When In7Sn2 (P-31m) is calculated with DFT (r2SCAN), the states at Fermi level with spin-orbit coupling is 0.50 per eV per atom. When Y₃Ni₈Sn (R3m) is calculated with DFT (r2SCAN), the states at Fermi level with spin-orbit coupling is 0.81 per eV per atom. We ran DFT (r2SCAN) on LaPdPtGa (P3̄m1) and found that its states at Fermi level with spin-orbit coupling is 0.47 per eV per atom. We ran DFT (r2SCAN) on HfTi₂NbN₄ (P2/m) and found that its states at Fermi level with spin-orbit coupling is 0.41 per eV per atom and its cohesive energy with spin-orbit coupling is 6.81 eV/atom. When Sr₂YRh₄Sn₃ (P4̄m2) is calculated with DFT (r2SCAN), the states at Fermi level with spin-orbit coupling is 0.48 per eV per atom. We ran DFT (r2SCAN) on BaPt₅Sn₂ (Immm) and found that its states at Fermi level with spin-orbit coupling is 0.56 per eV per atom. We ran DFT (r2SCAN) on Pt₆Cu₅Ga (Immm) and found that its states at Fermi level with spin-orbit coupling is 0.44 per eV per atom. We ran DFT (r2SCAN) on Ag₃Au₈In (P2/m) and found that its states at Fermi level with spin-orbit coupling is 0.27 per eV per atom. When ordered AuSb₀.₅As₀.₅ (R3̄m) is calculated with DFT (r2SCAN), the states at Fermi level with spin-orbit coupling is 0.44 per eV per atom. When GaSn2 (R-3m) is calculated with DFT (r2SCAN), the states at Fermi level with spin-orbit coupling is 0.43 per eV per atom. We ran DFT (r2SCAN) on TiNb2Ir5 (Pbam) and found that its states at Fermi level with spin-orbit coupling is 0.53 per eV per atom and its cohesive energy with spin-orbit coupling is 6.84 eV/atom. When Sc₂IrPt₃Ge₄ (P4̄m2) is calculated with DFT (r2SCAN), the states at Fermi level with spin-orbit coupling is 0.50 per eV per atom. When TaRuPdPt (Pmmm) is calculated with DFT (r2SCAN), the states at Fermi level with spin-orbit coupling is 0.68 per eV per atom. When SrPd2Au10 (Fmmm) is calculated with DFT (r2SCAN), the states at Fermi level with spin-orbit coupling is 0.30 per eV per atom. We ran DFT (r2SCAN) on CaCu5-type ThFe₅ and found that its states at Fermi level with spin-orbit coupling is 0.65 per eV per atom. When Ba₂Au₄ZnGa₃ (P4̄m2) is calculated with DFT (r2SCAN), the states at Fermi level with spin-orbit coupling is 0.59 per eV per atom.